With Boltzmann equation in PET-MAD, on a structure that the potential relaxed and DFT didn't, we obtain for Ir<sub>4</sub>TaTiMgLi (space group P4/mmm) (temperature: 300) a mean lattice thermal conductivity at 300 K by the Boltzmann equation in a learned potential of 12.72 W/(m K), a lattice thermal conductivity in its best direction at 300 K by the Boltzmann equation in a learned potential of 13.05 W/(m K), a lattice thermal conductivity in its worst direction at 300 K by the Boltzmann equation in a learned potential of 12.06 W/(m K), a ratio of the best direction's lattice thermal conductivity to the worst's at 300 K by the Boltzmann equation in a learned potential of 1.08, a mean lattice thermal conductivity with one isotope of each element at 300 K by the Boltzmann equation in a learned potential of 12.94 W/(m K) and a mean width of the phonons, as a share of their frequency, at 300 K by the Boltzmann equation in a learned potential of 0.55 %. Calculations on La<sub>2</sub>Ca<sub>2</sub>Li<sub>12</sub>Te<sub>3</sub> (space group P4/nmm) with r²SCAN yield a width of the clear window above the lowest plasmon of 0.21 eV, a width of the hyperbolic range of photon energy of 0.00 eV, a chroma C* of 42, a lightness L* of 87, a redness a* of -9 and a yellowness b* of 41. Calculations on β-brass (ZnCu) (space group Pm-3m) with r²SCAN yield a mean linear thermal expansion at 300 K in the full quasi-harmonic approximation by r2SCAN of 21.3 10⁻⁶/K and a share of the positive part of the expansion at 300 K that modes with a negative Grüneisen parameter cancel, by r2SCAN of 0.00 %. Calculations on BeCaSi (space group P-6m2) with r2SCAN+rVV10 yield a density of 2.25 g/cm³, a cohesive energy of 4.02 eV/atom and a states at Fermi level of 0.352 per eV per atom.